Compound & Space group & System & Method & Remark & Result \\
\hline
In$_{3}$RhIrTi$_{3}$ & No. 174 & neutral $\mathrm{V_{Ti}}$ defect, 24-site supercell & r2SCAN & - & density of states within about 0.4 eV of the Fermi level 0.569 states/eV per atom \\
Sn$_{4}$Zr$_{5}$ & No. 193 & - & HSE06 & - & density of states within about 0.4 eV of the Fermi level 0.447 states/eV per atom \\
Hf3Ti5N8 & R-3m & - & WC & - & density of states within about 0.4 eV of the Fermi level 0.386 states/eV per atom \\
ScHfIr2 & Cmmm & - & LDA & - & density of states within about 0.4 eV of the Fermi level 0.566 states/eV per atom \\
Cu$_{3}$Sr$_{5}$ & No. 69 & neutral $\mathrm{V_{Sr}}$ defect (4-fold site), 32-site supercell & SOGGA11 & - & density of states within about 0.4 eV of the Fermi level 0.756 states/eV per atom \\
Mg2Ag3Cd3 & P-6m2 & neutral Ag-on-Mg antisite (site 2 of 2), 24-atom cell & r2SCAN & doubtful & density of states within about 0.4 eV of the Fermi level 0.268 states/eV per atom \\
Ru$_{2}$B$_{3}$ & No. 194 & - & OFR2 & - & density of states within about 0.4 eV of the Fermi level 0.205 states/eV per atom \\
PtIrGe$_{4}$ & No. 141 & - & r2SCAN+rVV10+SOC & - & density of states within about 0.4 eV of the Fermi level 0.252 states/eV per atom \\
Ta10Ga6C & P-31m & neutral Ta vacancy (site 2 of 3), 34-atom cell & r2SCAN & - & density of states within about 0.4 eV of the Fermi level 0.438 states/eV per atom \\
Ni$_{2}$W$_{3}$N & No. 213 & $\mathrm{C_{N}}$ defect, 1 of 4 replaced & r2SCAN+rVV10 & - & density of states within about 0.4 eV of the Fermi level 0.612 states/eV per atom \\
BaFeNiP2 & C2 & - & PBEsol & - & density of states within about 0.4 eV of the Fermi level 0.670 states/eV per atom; largest spin moment on one atom 1.147 μB \\
Nb$_{4}$Ta$_{3}$C$_{7}$ & No. 166 & $\mathrm{P_{C}}$ defect (site 2 of 4), P doping level: 4.76% & vdW-DF2 & - & density of states within about 0.4 eV of the Fermi level 0.358 states/eV per atom \\
Al$_{2}$GaLa$_{5}$ & No. 140 & neutral $\mathrm{V_{La}}$ defect (6-fold site), 32-site supercell & vdW-DF2 & - & density of states within about 0.4 eV of the Fermi level 1.102 states/eV per atom \\
Ta3V2N5 & P-6m2 & - & WC & - & density of states within about 0.4 eV of the Fermi level 0.136 states/eV per atom \\
AlCu$_{2}$Zr$_{5}$ & No. 12 & $\mathrm{Ga_{Al}}$ defect, 1 of 4 replaced & PBEsol & doubtful: it relaxed to a cell whose proportions differ from the given one's by over 8% & density of states within about 0.4 eV of the Fermi level 0.843 states/eV per atom \\
ZrNbCo4 & F-43m & neutral Zr-on-Co antisite, 24-atom cell & HSE06 & - & density of states within about 0.4 eV of the Fermi level 0.585 states/eV per atom; spin polarisation near the Fermi level 22.09 %; net spin moment of the cell 21.67 μB; largest spin moment on one atom 1.892 μB \\
Co$_{4}$Ir$_{3}$ & No. 160 & - & PBEsol & - & density of states within about 0.4 eV of the Fermi level 1.234 states/eV per atom; spin polarisation near the Fermi level -26.55 %; largest spin moment on one atom 1.771 μB \\
InPd$_{7}$ & No. 225 & $\mathrm{Ag_{In}}$ defect, 1 of 4 replaced & PBEsol & - & density of states within about 0.4 eV of the Fermi level 1.220 states/eV per atom \\
rock salt HfC & - & $\mathrm{Pt_{Hf}}$ defect, 1 of 16 replaced & PBEsol & - & density of states within about 0.4 eV of the Fermi level 0.149 states/eV per atom \\
Ti6Rh7Al16 & Fm-3m & neutral Mg interstitial, 29-atom cell & LDA & - & density of states within about 0.4 eV of the Fermi level 0.508 states/eV per atom \\
SnAlZn$_{2}$Ba & No. 107 & $\mathrm{In_{Al}}$ defect, 1 of 5 replaced & vdW-DF3-opt1 & - & density of states within about 0.4 eV of the Fermi level 0.347 states/eV per atom \\
Ni$_{3}$Pd$_{2}$Ru$_{3}$Ge$_{8}$ & No. 6 & neutral $\mathrm{Ge_{Ni}}$ defect (site 2 of 3), 32-site supercell & HSE06 & - & density of states within about 0.4 eV of the Fermi level 0.245 states/eV per atom \\
Zr2AlN & R-3m & - & optB88-vdW & - & density of states within about 0.4 eV of the Fermi level 0.391 states/eV per atom \\
Si$_{2}$CGe & No. 25 & $\mathrm{Sn_{Si}}$ defect (site 6 of 6), 1 of 24 replaced & HISS & - & density of states within about 0.4 eV of the Fermi level 0.050 states/eV per atom \\